Simulation summary

crystal & case & method & remark & defect-to-DW binding energy (positive means attraction) [eV] & magnitude of the defect energy difference between the two domains [eV] \\
\hline
Zr impurity replacing Hf at the 180° DW on (010) in the polar o-phase (Pca2_1) of Hf0.5Zr0.5O2 & with the tetragonal pattern kept and the polar layers in register, cations ordered in planes that alternate along c, at -2% biaxial strain across the polar axis, charge 0, defect at (0, 0, 0) of the non-polar parent's cell, one defect per 53 Å² of wall & r²SCAN+rVV10 & not checked against measurements & 0.076 & 0.000 \\